DFT results

Calculations on the reaction Si-C + CH3OH → Si-OCH3 + H-C of one molecule with one Si-C bond in a-SiOC (9 at.% C, H-free, Si42C10O64 supercell) (attack at Si with 2 O and 2 C nearest neighbors, breaking a typical 1.95 Å bond to C, which has 4 Si neighbors and bond angles of 96°, 103° and 127° with that bond) with r2SCAN+rVV10 (remark: not checked against measurements; the glass is a bond-switching model) yield an energy of the molecule beside the bond before it reacts (relative to the free gas and the empty glass) of -0.66 eV.

Calculations on the reaction Al-O + HCl → Al-Cl + H-O of one molecule with one Al-O bond in amorphous Al2SiO5 (at one 1.75 Å bond picked as typical, with the attacked Al bonded to 4 O, and the leaving O to 1 Si and 2 Al at angles of 116° and 150° to the bond) with PBE0-D3(BJ) on r2SCAN+rVV10 geometries (remark: not checked against measurements; a learned potential made the glass; the search is unsure in glasses with a metal) yield an energy of the molecule beside the bond before it reacts (relative to the free gas and the empty glass) of 3.52 eV.

With rev-vdW-DF2 on r2SCAN+rVV10 geometries, we obtain for the reaction Al-N + NH3 → Al-NH2 + H-N of one molecule with one Al-N bond in a-Al3O3N (attack at Al with 2 O and 2 N nearest neighbors, breaking a typical 1.92 Å bond to N, which has 4 Al neighbors and bond angles of 100°, 101° and 113° with that bond) (remark: not checked against measurements; a learned potential made the glass; other bonds change too; the search is unsure in glasses with a metal; includes a lasting rearrangement of the glass) an energy of the molecule beside the bond before it reacts (relative to the free gas and the empty glass) of 1.76 eV.

Calculations on the reaction Si-Si + H2S → Si-SH + H-Si of one molecule with one Si-Si bond in amorphous Si40C44H60 (SiC:H, [H] = 42 at.%) (one scissile bond of 2.4 Å chosen for a low-energy transition state, 3 C and 1 Si around the attacked Si, 3 C and 1 Si around the leaving Si at 96°, 101° and 118° to the scissile bond) with r2SCAN on r2SCAN+rVV10 geometries (remark: not checked against measurements; the glass is a bond-switching model) yield an energy of the molecule beside the bond before it reacts (relative to the free gas and the empty glass) of 0.05 eV.

Calculations on the reaction Te-O + NH3 → Te-NH2 + H-O of one molecule with one Te-O bond in a-TeO2 (one representative site, d(Te–O) = 1.99 Å, ∠Te–O–Te = 123°, attacked Te bound to 4 O, leaving O to 2 Te) with r2SCAN on r2SCAN+rVV10 geometries (remark: not checked against measurements; a learned potential made the glass; other bonds change too) yield an energy of the molecule beside the bond before it reacts (relative to the free gas and the empty glass) of 0.36 eV.

With PBE0-D3(BJ) on r2SCAN+rVV10 geometries, we obtain for the reaction Si-O + HF → Si-F + H-O of one molecule with one Si-O bond in a-CaMgSi2O6 (one representative site, d(Si–O) = 1.65 Å, ∠Si–O–Si = 121°, attacked Si bound to 4 O, leaving O to 2 Si) (remark: not checked against measurements; a learned potential made the glass; other bonds change too; the search is unsure in glasses with a metal) an energy of the molecule beside the bond before it reacts (relative to the free gas and the empty glass) of -0.70 eV.

Calculations on the reaction Si-O + CH3OH → Si-OCH3 + H-O of one molecule with one Si-O bond in a-HfSiO4 (single reaction site chosen for low E_product, 1.59 Å bond, first shell of attacked Si: 4 O, of leaving O: 1 Si and 1 Hf, θ(Si–O–Hf) = 103°) with PBE0-D3(BJ) on r2SCAN+rVV10 geometries (remark: not checked against measurements; a learned potential made the glass; other bonds change too; the search is unsure in glasses with a metal) yield an energy of the molecule beside the bond before it reacts (relative to the free gas and the empty glass) of 0.23 eV.

Calculations on the reaction Hf-O + H2 → Hf-H + H-O of one molecule with one Hf-O bond in a-Hf2Si2O5N2 (for a single Hf–O bond of 2.17 Å chosen as representative, the attacked Hf having 6 O and 1 N nearest neighbours and the leaving O having 1 Si and 2 Hf, at 98° and 121° to the bond) with PBE0-D3(BJ) on r2SCAN+rVV10 geometries (remark: not checked against measurements; a learned potential made the glass; the search is unsure in glasses with a metal) yield an energy of the molecule beside the bond before it reacts (relative to the free gas and the empty glass) of 0.22 eV.

Calculations on the reaction W-O + HCl → W-Cl + H-O of one molecule with one W-O bond in a-WO3 (representative 1.69 Å W–O bond, attacked W with 5 O neighbours, leaving O with 1 W neighbours) with rev-vdW-DF2 on r2SCAN+rVV10 geometries (remark: not checked against measurements; a learned potential made the glass; its cells are open ones, with large voids; the search is unsure in glasses with a metal) yield an energy of the molecule beside the bond before it reacts (relative to the free gas and the empty glass) of 0.17 eV.

With rev-vdW-DF2 on r2SCAN+rVV10 geometries, we obtain for the reaction Ga-O + CH3OH → Ga-OCH3 + H-O of one molecule with one Ga-O bond in a-InGaZnO4 (for one 1.84 Å Ga–O bond chosen for its low-energy transition state, attacked Ga coordinated by 4 O, leaving O by 3 Ga, Ga–O–Ga angles 114° and 152° to that bond) (remark: not checked against measurements; a learned potential made the glass; the search is unsure in glasses with a metal) an energy of the molecule beside the bond before it reacts (relative to the free gas and the empty glass) of 0.77 eV.

Calculations on the reaction B-N + HBr → B-Br + H-N of one molecule with one B-N bond in amorphous SiBCN with 8 at.% H (Si28B24N54C8H10 model) (single reaction site chosen for low E_product, 1.47 Å bond, first shell of attacked B: 3 N, of leaving N: 3 B, θ at N = 96° and 118° relative to the bond) with r2SCAN+rVV10 (remark: not checked against measurements; the glass is a bond-switching model; this glass's gap and easiest reactions may be those of defects) yield an energy of the molecule beside the bond before it reacts (relative to the free gas and the empty glass) of -0.39 eV.

With r2SCAN on r2SCAN+rVV10 geometries, we obtain for the reaction B-O + H2 → B-H + H-O of one molecule with one B-O bond in B-doped silica glass with B/Si = 4/15 (simulated as Si30B8O72) (one site chosen for a low-lying TS, bond length 1.37 Å, attacked B neighbors: 3 O, leaving O neighbors: 1 B + 1 Si, B–O–Si angle: 124°) (remark: not checked against measurements; the glass is a bond-switching model) an energy of the molecule beside the bond before it reacts (relative to the free gas and the empty glass) of 0.01 eV.

Calculations on the reaction P-O + H2S → P-SH + H-O of one molecule with one P-O bond in BPSG with an atomic ratio B:P:Si = 3:2:14 (modeled as Si28B6P4O75) (one typical scissile bond of 1.56 Å, first coordination shell of the attacked P: 4 O, of the leaving O: 1 P and 1 Si subtending 134°) with r2SCAN+rVV10 (remark: not checked against measurements; the glass is a bond-switching model) yield an energy of the molecule beside the bond before it reacts (relative to the free gas and the empty glass) of 0.52 eV.

With rev-vdW-DF2 on r2SCAN+rVV10 geometries, we obtain for the reaction Y-O + NH3 → Y-NH2 + H-O of one molecule with one Y-O bond in amorphous Y2Si2O7 (at one 2.3 Å bond picked as typical, with the attacked Y bonded to 7 O, and the leaving O to 4 Y at angles of 98°, 105° and 125° to the bond) (remark: not checked against measurements; a learned potential made the glass; other bonds change too; the search is unsure in glasses with a metal) an energy of the molecule beside the bond before it reacts (relative to the free gas and the empty glass) of -0.14 eV.

Calculations on the reaction Sn-O + H2O → Sn-OH + H-O of one molecule with one Sn-O bond in amorphous SnO2 (at one 1.93 Å bond picked for a low transition state, with the attacked Sn bonded to 5 O, and the leaving O to 2 Sn at an angle of 128° to the bond) with PBE0-D3(BJ) on r2SCAN+rVV10 geometries (remark: not checked against measurements; a learned potential made the glass; the search is unsure in glasses with a metal) yield an energy of the molecule beside the bond before it reacts (relative to the free gas and the empty glass) of -0.55 eV.

Calculations on the reaction Se-Se + HCl → Se-Cl + H-Se of one molecule with one Se-Se bond in a-As2Se3 (at one 2.35 Å bond picked for a low transition state and for a low product, with the attacked Se bonded to 1 Se and 1 As, and the leaving Se to 1 Se and 1 As at an angle of 92° to the bond) with PBE0-D3(BJ) on r2SCAN+rVV10 geometries (remark: not checked against measurements; a learned potential made the glass) yield an energy of the molecule beside the bond before it reacts (relative to the free gas and the empty glass) of 0.03 eV.

Calculations on the reaction Ge-Se + HF → Ge-F + H-Se of one molecule with one Ge-Se bond in a-GeSe (scissile bond of 2.4 Å chosen to give a low-energy product, attacked Ge center 4-fold coordinated by Se, departing Se 2-fold by Ge with a bond angle of 94°) with r2SCAN+rVV10 (remark: not checked against measurements; a learned potential made the glass) yield an energy of the molecule beside the bond before it reacts (relative to the free gas and the empty glass) of -0.20 eV.

With PBE0-D3(BJ) on r2SCAN+rVV10 geometries, we obtain for the reaction Si-O + H2S → Si-SH + H-O of one molecule with one Si-O bond in organosilicate glass (SiCOH) with one methyl group to each Si (modelled as Si22C22O33H66) (at one 1.64 Å bond picked for a low transition state, with the attacked Si bonded to 3 O and 1 C, and the leaving O to 2 Si at an angle of 127° to the bond) (remark: not checked against measurements; the glass is a bond-switching model) an energy of the molecule beside the bond before it reacts (relative to the free gas and the empty glass) of -0.47 eV.

With r2SCAN on r2SCAN+rVV10 geometries, we obtain for the reaction Ge-S + HBr → Ge-Br + H-S of one molecule with one Ge-S bond in amorphous GeS2 (at one 2.35 Å bond picked for a low transition state, with the attacked Ge bonded to 2 S, and the leaving S to 2 Ge at an angle of 83° to the bond) (remark: not checked against measurements; a learned potential made the glass) an energy of the molecule beside the bond before it reacts (relative to the free gas and the empty glass) of 0.13 eV.

With PBE0-D3(BJ) on r2SCAN+rVV10 geometries, we obtain for the reaction Si-O + H2 → Si-H + H-O of one molecule with one Si-O bond in a-La2Si2O7 (one site chosen for a low-lying TS, bond length 1.63 Å, attacked Si neighbors: 4 O, leaving O neighbors: 1 Si + 2 La, angles to the bond: 99°, 124°) (remark: not checked against measurements; a learned potential made the glass; other bonds change too; the search is unsure in glasses with a metal; includes a lasting rearrangement of the glass) an energy of the molecule beside the bond before it reacts (relative to the free gas and the empty glass) of 0.89 eV.

With r2SCAN+rVV10, we obtain for the reaction Si-O + HCl → Si-Cl + H-O of one molecule with one Si-O bond in amorphous SiOCN with 11 at.% H (Si40O40N18C10H14 model) (site selected for a low-energy activated complex, Si–O distance 1.62 Å, first shell of 3 O and 1 N for the attacked Si and 2 Si for the leaving O, Si–O–Si = 111°) (remark: not checked against measurements; the glass is a bond-switching model) an energy of the molecule beside the bond before it reacts (relative to the free gas and the empty glass) of -0.43 eV.

Calculations on the reaction Se-Se + H2S → Se-SH + H-Se of one molecule with one Se-Se bond in a-GeSe2 (at one 2.36 Å bond picked as typical, with the attacked Se bonded to 1 Ge and 1 Se, and the leaving Se to 1 Se and 1 Ge at an angle of 101° to the bond) with PBE0-D3(BJ) on r2SCAN+rVV10 geometries (remark: not checked against measurements; a learned potential made the glass) yield an energy of the molecule beside the bond before it reacts (relative to the free gas and the empty glass) of -0.38 eV.

With rev-vdW-DF2 on r2SCAN+rVV10 geometries, we obtain for the reaction Ge-O + CH3OH → Ge-OCH3 + H-O of one molecule with one Ge-O bond in a-GeO2 (for one 1.75 Å Ge–O bond chosen for its low-energy transition state, attacked Ge coordinated by 4 O, leaving O by 2 Ge, Ge–O–Ge angle 113°) (remark: not checked against measurements; a learned potential made the glass) an energy of the molecule beside the bond before it reacts (relative to the free gas and the empty glass) of -0.73 eV.

Calculations on the reaction Al-O + H2 → Al-H + H-O of one molecule with one Al-O bond in a-HfAl2O5 (for a representative 1.79 Å bond between the Al under attack (bound to 4 O) and the leaving-group O (bound to 1 Al and 2 Hf, at 120° and 128° to the bond)) with r2SCAN on r2SCAN+rVV10 geometries (remark: not checked against measurements; a learned potential made the glass; the search is unsure in glasses with a metal) yield an energy of the molecule beside the bond before it reacts (relative to the free gas and the empty glass) of 0.36 eV.

Calculations on the reaction Zn-O + H2 → Zn-H + H-O of one molecule with one Zn-O bond in a-ZnSnO3 (reaction at one typical 1.99 Å bond, where the attacked Zn has 4 O ligands and the departing O binds 4 Zn at 90°, 109° and 113° to that bond) with r2SCAN on r2SCAN+rVV10 geometries (remark: not checked against measurements; a learned potential made the glass; the search is unsure in glasses with a metal) yield an energy of the molecule beside the bond before it reacts (relative to the free gas and the empty glass) of 1.27 eV.

With rev-vdW-DF2 on r2SCAN+rVV10 geometries, we obtain for the reaction Si-CH3 + HBr → Si-Br + CH4 of one molecule with one Si-CH3 bond in porous organosilicate glass (SiCOH) with a CH3:Si ratio of 2:3 (Si27C18O45H54 model) (one bond chosen for a low TS, 1.84 Å long, coordination 3 O + 1 C at the attacked Si and 3 H + 1 Si at the leaving C, angles to the bond at that C 111°, 111°, 112°) (remark: not checked against measurements; the glass is a bond-switching model) an energy of the molecule beside the bond before it reacts (relative to the free gas and the empty glass) of -0.44 eV.

With PBE0-D3(BJ) on r2SCAN+rVV10 geometries, we obtain for the reaction Si-O + H2 → Si-H + H-O of one molecule with one Si-O bond in densified amorphous SiO2 (at one 1.65 Å bond picked for a low transition state, with the attacked Si bonded to 4 O, and the leaving O to 2 Si at an angle of 123° to the bond) (remark: not checked against measurements; the glass is a bond-switching model) an energy of the molecule beside the bond before it reacts (relative to the free gas and the empty glass) of 0.04 eV.

Calculations on the reaction Si-O + CH3OH → Si-OCH3 + H-O of one molecule with one Si-O bond in OSG (SiCOH) with one methyl group per three Si atoms (modeled as Si30C10O55H30) (one representative site, d(Si–O) = 1.6 Å, ∠Si–O–Si = 147°, attacked Si bound to 4 O, leaving O to 2 Si) with r2SCAN+rVV10 (remark: not checked against measurements; the glass is a bond-switching model) yield an energy of the molecule beside the bond before it reacts (relative to the free gas and the empty glass) of -0.41 eV.

Calculations on the reaction Si-O + CH3OH → Si-OCH3 + H-O of one molecule with one Si-O bond in phosphosilicate glass with one P to eight Si (modelled as Si32P4O74) (at one 1.61 Å bond picked as typical, with the attacked Si bonded to 4 O, and the leaving O to 2 Si at an angle of 132° to the bond) with r2SCAN on r2SCAN+rVV10 geometries (remark: not checked against measurements; the glass is a bond-switching model) yield an energy of the molecule beside the bond before it reacts (relative to the free gas and the empty glass) of -0.26 eV.

Calculations on the reaction Si-O + H2S → Si-SH + H-O of one molecule with one Si-O bond in organosilicate glass (SiCOH) with CH2 as a quarter of its bridges (modelled as Si32C16O48H32) (at one 1.64 Å bond picked for a low transition state, with the attacked Si bonded to 3 O and 1 C, and the leaving O to 2 Si at an angle of 135° to the bond) with r2SCAN+rVV10 (remark: not checked against measurements; the glass is a bond-switching model) yield an energy of the molecule beside the bond before it reacts (relative to the free gas and the empty glass) of -0.16 eV.

With r2SCAN+rVV10, we obtain for the reaction Si-N + HBr → Si-Br + H-N of one molecule with one Si-N bond in a-Si4O5N2 (one typical 1.73 Å Si–N bond, bonded neighbours: 3 O and 1 N for the target Si, 3 Si for the outgoing N, whose back-bonds lie at 111° and 117° to the bond) (remark: not checked against measurements; a learned potential made the glass) an energy of the molecule beside the bond before it reacts (relative to the free gas and the empty glass) of -0.43 eV.

Calculations on the reaction Si-N + CH3OH → Si-OCH3 + H-N of one molecule with one Si-N bond in amorphous Si2N2O (at one 1.72 Å bond picked as typical, with the attacked Si bonded to 4 N, and the leaving N to 3 Si at angles of 118° and 128° to the bond) with r2SCAN+rVV10 (remark: not checked against measurements; a learned potential made the glass) yield an energy of the molecule beside the bond before it reacts (relative to the free gas and the empty glass) of 2.65 eV.